DFT results

Nb<sub>4</sub>S<sub>3</sub>Se<sub>5</sub> [P3m1], +3% biaxial strain parallel to (0001) | r2SCAN meta-GGA (remark: doubtful: the average over energy may be far from the value at the Fermi level itself, and can even change the other way) | density of states within about 0.4 eV of the Fermi level 0.717 states/eV per atom
Pt<sub>3</sub>TeSe<sub>5</sub> [P3m1], +0.8% biaxial strain parallel to (0001) | TPSS (remark: doubtful) | density of states within about 0.2 eV of the Fermi level 0.338 states/eV per atom
Ru4Pt [P-3m1] | DFT (PBE) | density 14.06 g/cm³ | mean distance to the nearest neighbour 2.654 Å | lattice constant a 2.731 Å | lattice constant c 21.91 Å | mean distance from the Pt site to its 12 nearest neighbours 2.787 Å
cubic ZrO2 [Fm-3m] | PBEsol0 | theoretical band gap 5.71 eV [experimental value: band gap = 5.8 eV (cubic fluorite, indirect)]
ScAlN2 [P3m1] | HSE06 hybrid DFT | theoretical band gap 4.35 eV
Ge7Si [Amm2] | DFT (PBEsol) | lattice constant a 3.997 Å | lattice constant b 7.994 Å | lattice constant c 11.30 Å | density 4.934 g/cm³ | mean distance to the nearest neighbour 2.434 Å
Ga4As3P [P-43m] | GFN1-xTB (tight binding) (remark: without LO-TO splitting) | highest zone-center phonon 288 cm-1
PtMoSe2Te2 [P-6m2] | r2SCAN+rVV10 (remark: doubtful: it includes the strain energy of another functional's geometry) | formation energy -0.32 eV/atom